Computed values

DFT (PBEsol) run on Pd12Au3Sb (space group P4/mmm), Au_Pd⁰ center (site 5 of 5), 32-atom simulation cell finished: density of states within about 0.4 eV of the Fermi level = 1.044 states/eV per atom
hybrid DFT (HSE06) run on CaPtAuAl2 (space group P4/nmm), neutral Al vacancy (5-fold site), 30-atom cell finished: density of states within about 0.4 eV of the Fermi level = 0.406 states/eV per atom
HISS run on CaLa2Zn (space group Immm), Ca_La⁰ center, 36-atom simulation cell finished: density of states within about 0.4 eV of the Fermi level = 0.744 states/eV per atom
HSE03 run on CaNi2SiAs (space group I4mm), Vac_Ni⁰ center, 25-atom simulation cell finished: density of states within about 0.4 eV of the Fermi level = 0.445 states/eV per atom
DFT (r2SCAN) run on ScZn2 (space group P-62m), W_Sc center, 1 of 9 replaced finished: density of states within about 0.4 eV of the Fermi level = 0.456 states/eV per atom
DFT (r2SCAN) run on Ca2RhGeSn (space group C2/m), Vac_Ge⁰ center, 30-atom simulation cell finished: density of states within about 0.4 eV of the Fermi level = 0.483 states/eV per atom
optB88-vdW run on LaZn4 (space group Cmcm), Vac_Zn⁰ center (site 1 of 3), 30-atom simulation cell finished: density of states within about 0.4 eV of the Fermi level = 0.648 states/eV per atom
DFT-LDA run on MnFe3N4 (space group I-42m) finished: density of states within about 0.4 eV of the Fermi level = 0.820 states/eV per atom
hybrid DFT (HSE06) run on Ag3Ni3TeO8 (space group C2/m), Vac_O⁰ center (next to 2 Ni and 1 Te), 30-atom simulation cell finished: density of states within about 0.4 eV of the Fermi level = 0.073 states/eV per atom, net spin moment of the cell = 10 μB, largest spin moment on one atom = 1.711 μB
DFT (r2SCAN) run on PtSi2 (space group Pnnm), Sn substituting for Pt, 1 in 8 finished: density of states within about 0.4 eV of the Fermi level = 0.256 states/eV per atom
r2SCAN+SOC run on Nb4ZnAlC2 (space group P-6m2), Ta_Nb center (site 1 of 2), 1 of 16 replaced finished: density of states within about 0.4 eV of the Fermi level = 0.424 states/eV per atom
DFT (PBEsol) run on BaLaSi2 (space group P2_1/m), Hf_Ba center, 1 of 8 replaced finished: density of states within about 0.4 eV of the Fermi level = 0.673 states/eV per atom
hybrid DFT (HSE06) run on YCuP (space group I4_1md), Lu_Y center, 1 of 10 replaced finished: density of states within about 0.4 eV of the Fermi level = 0.320 states/eV per atom
DFT (PBEsol) run on TiMoNi2Al4 (space group Pmm2), Mo_Ti⁰ center, 32-atom simulation cell finished: density of states within about 0.4 eV of the Fermi level = 0.601 states/eV per atom
r2SCAN+SOC run on KBa3Nb4O12 (space group P4/mmm) finished: density of states within about 0.4 eV of the Fermi level = 0.230 states/eV per atom
DFT (r2SCAN) run on Ca5Y3S8 (space group R-3m), neutral Ca vacancy (site 2 of 3), 32-atom cell finished: density of states within about 0.4 eV of the Fermi level = 0.235 states/eV per atom